Computed values

PW91 run on MnCo2 (space group P-3m1), at 5 GPa finished: V/N = 10.2 Å³ per atom
PET-OMat-S (machine-learned potential) run on NbTaW2Mo4 (space group #166) finished: C44 = 115.3 GPa
PET-OMat-S (machine-learned potential) run on ordered W0.5Mo0.5Ru3 (space group #187) finished: E_f = -0.06 eV per atom
GFN1-xTB (tight binding) run on InGaAlP3 (space group #9) finished: bulk modulus K = 72 GPa
MACE-MPA-0 (machine-learned potential) run on Pb2ZrTiO6 (lead zirconate titanate 50/50) (space group #160) finished: ΔE relative to Amm2 = 0.75 meV/atom
TPSS run on W3Mo (space group P2/m) finished: D(E) averaged from about 0.2 eV below to about 0.2 eV above EF = 0.479 states/eV per atom
HSE06@PBE run on ordered Ge0.75Si0.25O2 (space group #10) finished: computed direct gap Eg,dir = 4.243 eV
CHGNet 0.3.0 (machine-learned potential) run on WMoO6 (space group P4cc), -1.5% biaxial strain in the (100) plane finished: lowest q = 0 optical phonon frequency ν_opt (minus sign if imaginary) = -127.6 cm-1
DFT (PBEsol) run on SnGeSeS3 (space group #1), uniaxial ε_[001] = -1.5%, ε⊥ = 0 finished: effective mass of electrons = 0.28 m0
revTPSS run on Fe2AsBr (space group #187), ferromagnetic finished: D(E) averaged from about 0.4 eV below to about 0.4 eV above EF = 0.967 states/eV per atom, near-EF spin polarization = -40.90 %, maximum site-projected spin moment = 1.970 Bohr magnetons
SCAN run on InAlAsSb (space group #25), uniaxial ε_[001] = +3.6%, ε⊥ = 0 finished: computed electronic band gap = 0.15 eV
PBE+D3(BJ) run on Hf2SnSe6 (space group #164) finished: unit cell dimension a = 3.753 angstrom, c-axis lattice parameter = 18.27 angstrom, mass per unit volume = 7.075 g/cm^3, nearest-neighbor distance averaged over all atoms = 2.685 angstrom
DFT (r2SCAN) run on ordered Hf0.5Ti0.5O2 (space group #8) (remark: doubtful) finished: effective mass of electrons = 6.98 m0
MACE-MPA-0+D3(BJ) (machine-learned potential) run on ScTaO4 (scandium orthotantalate) (space group #36), ε_[100] = +2.4%, uniaxial finished: V/N = 12.8 Å³ per atom
DFT-LDA run on Rb2LiBiCl6 (space group #123), at the lattice parameters of Cs2LiBiCl6 finished: nearest-neighbor distance averaged over all atoms = 2.734 angstrom, avg. NN distance at the Rb site (17 neighbors) = 3.851 angstrom
DFT (PBEsol) run on CdO (cadmium(II) oxide), two-dimensional (2D) nanosheet (remark: doubtful: it includes the strain energy of another functional's geometry) finished: E_f = -0.69 eV per atom
SevenNet-0 (machine-learned potential) run on TiTaNbAl9 (space group #42) finished: Hill-averaged shear modulus GH = 26.15 GPa, Hill-averaged Young's modulus = 73.10 GPa, Poisson's ratio from the Hill-averaged bulk and shear moduli = 0.398, longitudinal wave speed cL in a polycrystal = 5.613 km s⁻¹, polycrystalline transverse sound velocity = 2.314 km s⁻¹, Debye temperature from elastic wave velocities = 309.4 K
DFT (r2SCAN) run on CsPbI3 (caesium lead iodide) (space group #221), at the lattice parameters of CsPbBr3 finished: Poisson's ratio from the Hill-averaged bulk and shear moduli = 0.348
DFT (PBEsol) run on CuAu-ordered Ga0.5Al0.5As (space group #115), ε_biax = -2% in the (001) plane finished: elastic strain energy = 6.640 meV/atom, mean in-plane normal stress in the tension-positive convention = -2.359 GPa
DFT (PBEsol) run on Pt4Bi7Sb (space group #146) finished: V/N = 25.0 Å³ per atom
DFT-LDA run on YScInN3 (space group #8), shear strain of +1.5% between the [001] and [010] directions finished: effective mass of electrons = 0.35 m0
DFT (PBE) run on HgZnSSe (space group R3m) finished: unit cell dimension a = 4.106 angstrom, c-axis lattice parameter = 20.63 angstrom, mass per unit volume = 6.235 g/cm^3, nearest-neighbor distance averaged over all atoms = 2.486 angstrom, d_min(Se–first shell) = 2.467 angstrom, longest Se bond length in the first coordination shell = 2.654 angstrom
DFT (PBEsol) run on InGaMgO4 (space group #160) finished: unit cell dimension a = 3.345 angstrom, c-axis lattice parameter = 25.30 angstrom, mass per unit volume = 5.542 g/cm^3, nearest-neighbor distance averaged over all atoms = 1.988 angstrom
PBEsol+D3 run on cubic perovskite BiAlO3 (space group Pm-3m), at 4 GPa finished: computed direct gap Eg,dir = 1.780 eV